First-principles data

Compound, Symmetry, System, Method, Remark, Result
PF3 adsorbed on Ni-terminated δ-Ni2Si(100) (axes b < a < c) precovered with 1.9 PF3 per nm², -, 1.05 nm² cell, r2SCAN+rVV10//rev-vdW-DF2, the same calculation in rev-vdW-DF2 missed its lab check on clean surfaces, "adsorption energy ΔE_ads (exothermic negative) -2.02 eV; E_ads − E_ads(clean surface), positive if weaker -0.05 eV"
gaseous Si(CF3)3, -, name: tris(trifluoromethyl)silicon, G0W0@ωB97X-D3(BJ)//ωB97X-D3(BJ), not checked against measurements, "negative of the energy of occupied level 13 relative to vacuum, counted from the highest, degenerate levels grouped 24.4 eV; negative of the energy of occupied level 14 relative to vacuum, counted from the highest, degenerate levels grouped 38.6 eV; negative of the energy of occupied level 16 relative to vacuum, counted from the highest, degenerate levels grouped 41.1 eV"
OH-terminated α-cristobalite SiO2(101) with 4.9 single Si-OH groups per nm², -, "band of the bend of OH bonded to Si (mixed with the Si-O stretch of OH bonded to Si; motion of the slab's own bonds; the lower in wavenumber of 2 such; one mode per cell) at the reacting site before the step O-SiMe3* + [AlMe2(OiPr)]2 → O-Al2Me3(OiPr)2* + SiMe4 (earlier: SiMe3(NMe2) binds at O-H and loses NMe2 as HNMe2), 1.6 nm² cell", rev-vdW-DF2, such values missed their lab check in r2SCAN+rVV10, ν̃_harm 867 cm^-1
diamond cubic Si, Fd-3m, "Zn on Si's site next to interstitial Cr, charge +1, spin 3/2, about C3v symmetry, nucleus: Cr with 1 Zn at 2.45 Å and 9 Si at 2.57 to 2.87 Å, part of the defect and with the most spin", hybrid DFT (HSE06), may be spin-contaminated, atomic spin population (Voronoi partitioning) 3.610 electrons; s-orbital spin population in the atom's PAW sphere 0.039 electrons; PAW-sphere p spin population of the atom 0.035 electrons; atomic d spin population ρd (PAW sphere) 3.378 electrons
SnO2 (P42/mnm) with Br on 1.04% of the O sites (5.7×10²⁰ cm⁻³), -, "periodic array of neutral dopants, at the undoped r2SCAN lattice, site symmetry mm2, no spin-orbit coupling", DFT (r2SCAN), "not checked against measurements; another form is close in energy, and other methods may prefer it", "zone-folding-corrected Fermi velocity ratio vF(doped)/vF(undoped band) 0.99; Bloch spectral weight of the unfolded band at the Fermi level EF 97 %; fraction of the band's weight on bromine at the Fermi surface 0.7 %; site-projected band weight at the Fermi surface (replaced atom, before doping) 0.5 %"
theta-Al2O3, -, "Hf–Si defect pair (Hf_Al–Si_Al), charge -1, spin 1/2, on the Al site with 4 O at a mean 1.77 Å and the Al site with 6 O at a mean 1.93 Å, about Cs symmetry, nucleus: O with 2 Al at 1.76 to 1.78 Å and 1 Hf at 2.04 Å, 2.04 Å from the atom with the most spin, mean of 2 alike", PBEsol on HSE06 geometries, -, ¹⁷O hyperfine coupling (Axx + Ayy + Azz)/3 -25.6 MHz; anisotropic ¹⁷O hyperfine coupling constant b (A∥ = a + 2b) -7.22 MHz; eQV_zz/h at the ¹⁷O nucleus -1.62 MHz; atomic spin population (Voronoi partitioning) 0.065 electrons
ordered Hf0.5Zr0.5O2, "Pc, monoclinic", "C–W defect pair (C_O–W_Hf), an ordered alloy, in its lowest form at each charge", DD-r2SCAN, not checked against measurements, "ΔV_rel (q = -2, EF = EV) 7.6 Å^3; defect relaxation volume in charge state -2 at EF = E_CBM 3.3 Å^3; dΔE_f/dε for (001) in-plane biaxial strain (positive in tension), q = -2, εF = 0 at the VBM -129 meV/%; strain sensitivity of the charged-state formation energy at the VBM, q = -2, uniaxial tensile stress along [100], signed per unit tensile strain -7 meV/%"
oxygen vacancy (V_O) in amorphous indium gallium zinc oxide with In:Ga:Zn = 2:3:1, -, 174-atom sample no. 4, HSE06 (relaxed in HSE06) + transition-state theory with r2SCAN prefactors, a learned potential made the glass; not checked against measurements; corrected for the glass's own relaxation, lg(D / cm² s⁻¹) at 100 °C for q = +2 -17.2; lg(D / cm² s⁻¹) at 200 °C for q = +2 -13.8; lg(D / cm² s⁻¹) at 300 °C for q = +2 -11.6; lg(D / cm² s⁻¹) at 400 °C for q = +2 -9.9
stepped W(110) surface with a single Cr adatom at a close-packed step, -, -, RPBE, the same calculation in r2SCAN+rVV10 missed its lab check on metal adatoms; functionals disagree on its spin, "atomic adsorption energy at the ascending step edge, relative to the free atom (negative if bound) -3.350 eV"
monoclinic ZrO2, P21/c, "Si on Zr's site next to Sr on Zr's site, charge -1, spin 1/2, about C1 symmetry, nucleus: Zr with 7 O at 2.07 to 2.28 Å, 2.17 Å from the atom with the most spin", DD-PBE0 on HSE06 geometries, "this charge is never the stable one; the sign means little, as η is near 1", CQ(⁹¹Zr) 11.8 MHz
ZrC, "Fm-3m, cubic", "in shear on (111) along [11-2], other stresses relaxed", DFT (r2SCAN), past the first instability in r2SCAN, true stress in shear at 17.5% strain 30.0 GPa; true stress in shear at 21% strain 34.9 GPa; true stress in shear at 24.5% strain 39.1 GPa; true stress in shear at 28% strain 42.7 GPa; true stress in shear at 31.5% strain 45.6 GPa; true stress in shear at 35% strain 47.6 GPa
"AlN(10-10) with coadsorbed NH2 and H, one on each first-layer Al and N atom, respectively", -, "surface Al atom (bonded to 3 N, and to F of the adsorbate; 1.8 Å below the adsorbate-free surface's top heavy atom) beside reacted WF6 (split into F5H2NW (with NH2 from the slab, on N) and F (on Al)), coverage 1.08 per nm²", HSE06 ΔSCF on r2SCAN+rVV10 geometries, "its lab check passed, but had no case like this; other products may be lower", ΔEB(Al 2p3/2) relative to the substrate line 0.36 eV
OH adsorbed on the bare (111) facet of Au, -, "coverage 0.86 per nm², intact", rev-vdW-DF2, the same calculation in r2SCAN+rVV10 missed its lab check; the real surface's reconstruction is left out, adsorbate binding energy Eb (more negative = stronger binding) -2.16 eV
amorphous In-Zn oxide (In:Zn = 1:2), -, "In atom (bonded to 6 O; 3.40 Å from the defect) at an O vacancy with two H 4.1 and 4.2 Å away (charge 0; as two H on metals; the missing O was bonded to 4 In; the metals nearest to the vacant site are In at 2.3 Å, In at 2.6 Å, In at 2.6 Å, In at 2.8 Å and Zn at 3.0 Å)", HSE06 on r2SCAN geometries, "such values missed their lab check, which had only other elements; a learned potential made the glass", ¹¹⁵In NQCC (C_Q) 299 MHz
H3PO4-mediated Sn–O bond scission in the SnO2 model cluster Sn(OH)3-OSn(OH)3 in water, -, "6 further explicit waters, etchant at 1 mol/L, a path on which the metal first binds the new group", LC-ωPBE-D3(BJ)/SMD//B3LYP-D4, "this method missed its lab check; the metal has fewer neighbors than in many solids, so may react far more easily than its film; the metal may hold too few waters; ωB97M-V's barriers on metals are below measured ones; forms with a further bridge, which can be much lower, were left out", Gibbs energy of activation at 25 °C taken as the largest increase from the reactants or any preceding minimum 70.2 kJ mol⁻¹; log10 of the pseudo-first-order Eyring rate constant per bond in s⁻¹ at 25 °C and 1 mol/L etchant 0.5
hydroxyl-covered wurtzite-type ZnO(0001) bearing 5.6 bridge-bonded OH groups per square nanometer, -, "surface Zn atom (bonded to 4 O; 1.2 Å below the adsorbate-free surface's top heavy atom; one of 2 alike) beside intact adsorbed ClF3, coverage 0.92 per nm²", r2SCAN ΔSCF on r2SCAN+rVV10 geometries, "its lab check passed, but had no case like this; the slab has an unscreened polarization field; partly dissociated, with a bond stretched by over 18%; the slab's own field lowers the top's lines by roughly 0.2 eV against the substrate's; at best metastable, as a reacted form is lower; a bond of the surface opens", ΔEB(Zn 2p3/2) relative to the substrate line 0.63 eV; initial-state Zn 2p3/2 chemical shift referenced to the substrate signal 0.34 eV
polar o-Hf0.5Zr0.5O2 co-doped with cation-site Ta (12.5%) and anion-site N (6.25%), -, "stress-free, one quasi-random Hf14Zr14Ta4O60N4 cell, uniform polarization reversal through the tetragonal structure", HSE06 on r2SCAN+rVV10 geometries, not checked against measurements; the tetragonal structure is distorted, polarization reversal barrier 62.3 meV per formula unit
polar orthorhombic (Pca21) HfO2 with Sc on 6.25% of the cation sites and compensating vacancies on 1.56% of the O sites, -, "(001) film at -2% biaxial strain, one quasi-random Hf30Sc2O63 cell, uniform polarization reversal through the tetragonal structure", r2SCAN+rVV10, -, cell volume per cation at the saddle point 32.17 Å^3; calculated VBM–CBM gap (at the transition state) 4.54 eV
TiSi2, "Cmcm, orthorhombic", "vacancy-mediated migration of Sc, on Ti's site, paired with a vacancy of Ti, axes a < c < b", RPBE on r2SCAN geometries, not checked against measurements, "Eb(solute–vacancy), with Eb > 0 for attraction 0.03 eV"
amorphous In-Ga-Zn-O (In:Ga:Zn = 2:1:3), -, "In atom (bonded to 6 O; 3.76 Å from the defect) at interstitial H (charge +1; as a hydroxyl; nearest metals Zn at 2.2 Å, Zn at 2.4 Å, Zn at 2.4 Å, Zn at 2.5 Å and Zn at 3.2 Å)", DFT (r2SCAN), "such values missed their lab check, which had only other elements; a learned potential made the glass; includes a lasting rearrangement of the glass", ¹¹⁵In NQCC (C_Q) -373 MHz; electric field gradient asymmetry parameter 0.44
transition state of the gas-phase protolysis TiCp(OH)Cl2 + H2O → TiCp(OH)2Cl + HCl, -, singlet path, ωB97X-D3(BJ), -, imaginary frequency magnitude 128 cm^-1; Hirshfeld charge of the first reactant fragment -0.11 e
non-crystalline In-Ga oxide of metal composition In:Ga = 1:5, -, "O atom (neighbours Ga at 1.82 Å (which has 4 O), Ga at 1.89 Å (4 O), Ga at 2.12 Å (5 O); 2.59 Å from the defect) at an O vacancy (charge 0; the missing O was bonded to 3 Ga; nearest metals Ga at 1.4 Å, Ga at 1.7 Å, Ga at 2.1 Å, Ga at 3.1 Å and Ga at 3.6 Å)", r2SCAN with a full core hole, such values missed their lab check; a learned potential made the glass, "ΔE_onset (O K-edge XAS, relative to the same atom without the defect) -1.32 eV; defect-induced shift of the same atom's O K-edge absorption centroid -0.01 eV"
non-crystalline Ga-Zn oxide of metal composition Ga:Zn = 1:2, -, "Zn atom (bonded to 4 O; 3.95 Å from the defect) at interstitial H (charge -1; as a hydroxyl; nearest metals Zn at 2.4 Å, Ga at 2.6 Å, Zn at 2.6 Å, Ga at 2.6 Å and Zn at 3.0 Å)", DFT (r2SCAN), "such values missed their lab check; a learned potential made the glass; metals trap two of the electrons, and in HSE06 such forms are almost never as stable as charge +1", ⁶⁷Zn C_Q -37.3 MHz; electric field gradient asymmetry parameter 0.67
GaN, -, "Mn–Zn defect pair (Mn_Ga–Zn_Ga), charge -1, spin 2, about Cs symmetry, nucleus: Ga with 4 N at 1.92 to 1.95 Å, 3.2 Å from the atom with the most spin, mean of 2 alike", hybrid DFT (HSE06), the isotropic part lacks core polarization, "A_iso(⁶⁹Ga) 12.4 MHz; b(⁶⁹Ga) (axial hf term, A∥ = a + 2b) 0.87 MHz"